compound & symmetry & theory & result \\
\hline
CuGaSeS & Cc & r²SCAN shifted to the HSE06 gap & static refractive index n(0) 2.71; optical dielectric constant 7.34; real part of the complex refractive index at 589 nm 3.04; Δn(λ → ∞) 0.043; birefringence value (Δn) at λ = 589 nm 0.064; direct optical absorption onset E$_{onset}$ at 1 μm⁻¹ 1.87 eV \\
Tm$_{2}$Cu$_{2}$O$_{5}$ & Pna2$_{1}$, No. 33 & r²SCAN shifted to the HSE06 gap & static refractive index n(0) 1.97; optical dielectric constant 3.89; real part of the complex refractive index at 589 nm 2.02; Δn(λ → ∞) 0.086; birefringence value (Δn) at λ = 589 nm 0.104; Abbe value 25 \\